Sc3In2Al3N8 in Cm, ordered Cm structure with 67% unlike-atom pairs
functional: revPBE
remark: doubtful: it includes the strain energy of another functional's geometry
energy difference ΔE with respect to the C2/m arrangement having 33% dissimilar-atom pairs: 36.99 meV per atom

ordered Hf0.5Zr0.5S2 in P1
functional: PET-OMat-S+D3(BJ) (machine-learned potential)
energy difference ΔE with respect to the C2/m arrangement having 33% dissimilar-atom pairs: 0.328 meV per atom

Hf8C3N3 in Cm, ordered Cm structure with 50% unlike-atom pairs
functional: SevenNet-0 (machine-learned potential)
energy difference ΔE with respect to the C2/m arrangement having 33% dissimilar-atom pairs: -8.747 meV per atom